According to r2SCAN, Ba3ZnO4 (Cmmm) has a theoretical band gap of 1.72 eV. According to LDA, monoclinic Ag3PdNi (P2/m, No. 10) (at 8 gigapascals) has a theoretical band gap of 0.00 eV. At the HISS+SOC level, tetragonal Ga2S2Te (I41md, No. 109) shows a theoretical band gap of 3.27 eV. According to vdW-DF2, antiperovskite Sr3PbO (Pm-3m, No. 221) (under biaxial strain of +1% in the (110) plane) has a theoretical band gap of 0.00 eV.